Calculated properties

When Ga-III [I4/mmm] is calculated with DFT (LDA), the DOS within ~0.2 eV of E$_{F}$ is 0.345 states/eV per atom and the average v$_{F}$ is 17.50 10⁵ m/s.
When the (11-20) surface of SrPdP [P6$_{3}$/mmc] (6.1 Å film) is calculated with r²SCAN+SOC, the DOS within ~0.2 eV of E$_{F}$ is 0.863 states/eV per atom.